First-principles data

Compound & Symmetry & Functional & Remark & Result \\
\hline
Tl2HfI5Cl & I4mm, #107 & r²SCAN+rVV10 & - & mh (∥ ab) 0.88 m₀; c-axis hole mass mh,c 0.58 m₀ \\
Ba(O2)F & Cm, #8 & r²SCAN & - & average atomic basin volume of barium from Bader analysis 23.9 Å³; average atomic basin volume of oxygen from Bader analysis 14.0 Å³; average atomic basin volume of fluorine from Bader analysis 15.2 Å³ \\
HfZrTiNi3PdAs4 & Pm, #6 & r²SCAN & - & Hf 5d partial density of states at the Fermi level per eV per Hf atom 0.20; Zr 4d partial density of states at the Fermi level per eV per Zr atom 0.21; Ti 3d partial density of states at the Fermi level per eV per Ti atom 0.35; Ni 3d partial density of states at the Fermi level per eV per Ni atom 0.14; Pd 4d partial density of states at the Fermi level per eV per Pd atom 0.071; As 4s partial density of states at the Fermi level per eV per As atom 0.004 \\
Na2Sr3US6 & C2/m & r²SCAN+rVV10 & - & E_f -2.1 eV atom⁻¹ \\
Sr4LaMn5O13 & Pm, #6 & r²SCAN+U & - & C11 211 GPa; C12 88.8 GPa; C13 73.6 GPa; C22 282 GPa; C23 93.8 GPa; C33 218 GPa \\
LuUF6 & Fm-3m & r²SCAN+U & - & Vzz(Lu) 0.00 ×10²¹ V/m²; Vzz(U) 0.00 ×10²¹ V/m²; Vzz(F) 3.99 ×10²¹ V/m²; ηQ(F) 0.00 \\
SrYNi2P2 & P-3m1, #164 & r²SCAN & - & ε′(633 nm) 1.2; imaginary part of the dielectric constant at a wavelength of 633 nm 12 \\
Ba4OF6 & P42/nmc, #137 & r²SCAN & - & mh (∥ ab) 28 m₀ \\
Li4HfGeO6 & C2 & r²SCAN shifted to the HSE06 gap & - & refractive index at 589 nm normal to the ab plane 1.82; refractive index n along [100] at λ = 589 nm 1.88; refractive index n along [010] at λ = 589 nm 1.88 \\
RbTlMnCl4 & P21/m, #11 & r²SCAN+U+rVV10 & - & Vzz(Rb) -4.02 ×10²¹ V/m²; ηQ(Rb) 0.16; Rb quadrupolar coupling magnitude 13.0 MHz; maximum rubidium nuclear quadrupole resonance (NQR) frequency 6.51 MHz; Vzz(Tl) -3.71 ×10²¹ V/m²; ηQ(Tl) 0.52 \\
Na5TaS4Cl2 & Amm2, #38 & r²SCAN+rVV10 & - & ΔE(VB1–VB2) 0.22 eV \\
C6H6KLiO7 & P-1, #2 & r²SCAN+rVV10 & - & B/G 2.01; P-wave velocity VP 5.03 km/s; transverse wave speed cT 2.75 km/s; mean sound velocity vm 3.06 km/s; θD 432 K; theoretical minimum κL 1.3 W/m-K \\
C4H6N2OS & P212121, #19 & r²SCAN+rVV10 & - & nearest-neighbour bond length d(H–N) 1.05 angstrom; nearest-neighbour bond length d(C–H) 1.08 angstrom; nearest-neighbour bond length d(C–N) 1.32 angstrom; nearest-neighbour bond length d(O–S) 1.50 angstrom \\
Ni2Ru2Ir & P21/m, #11 & r²SCAN & - & Ni 3d orbital occupancy per atom 8.8; nickel 3d band centre (filled states only, Fermi level at zero) -2.09 eV; Ru 4d orbital occupancy per atom 7.2; ruthenium 4d band centre (filled states only, Fermi level at zero) -3.46 eV; Ir 5d orbital occupancy per atom 7.8; iridium 5d band centre (filled states only, Fermi level at zero) -4.18 eV \\
Ba3Pr2UAs6 & C2/m, #12 & HSE06 & 4f levels left out & calculated Eg^dir 1.04 eV; calculated energy gap including spin-orbit interaction 0.85 eV; calculated SOC-corrected minimum direct gap 0.94 eV \\
C14H14F3NO3 & P-1, #2 & r²SCAN & - & band gap Eg neglecting spin-orbit coupling (r2SCAN) 2.19 eV \\